Task: estimate the r²SCAN+D3(BJ) result for trigonal ordered Mo0.5W0.5S1.75Te0.25 (space group #156).
Answer: atomic volume 18.7 Å3/atom